r2SCAN+rVV10 predicts that the reaction O-Sn(tBu)(NMe2)2* + H2O → O-Sn(tBu)(NMe2)(OH)* + HNMe2 (co-reactant's ligand exchange; following O-H* + Sn(tBu)(NMe2)3 → O-Sn(tBu)(NMe2)2* + HNMe2; the grafted Sn is bonded to one O of the surface) on α-cristobalite SiO2(101) with 4.9 single silanols per nm² (1.63 nm² cell) has a vacuum-aligned highest occupied eigenvalue of the initial slab of -5.40 eV, a slab LUMO energy relative to vacuum before the reaction step of -1.45 eV and an outward dipole moment of the cell at the transition state relative to the unreacted surface of 0.00 e Å.
r2SCAN+rVV10 gives the etch step (*Ge)2(*GeH)Ge• + ClF3(g) → (*Ge)2(*GeH)GeF + ClF2(g) (the dangling bond taking F from ClF3) on hydrogen-passivated Ge(100)-2×1 surface with one hydrogen atom on each dimer atom (supercell cross-section 1.28 nm²) (remark: a structure isn't fully relaxed; its k-points omit Γ, so the gap may be too wide) an E_HOMO of the reacted slab (E_vac = 0, any gas product removed) of -5.22 eV and a slab LUMO energy vs. vacuum after reaction, with any gas-phase product removed of -3.82 eV.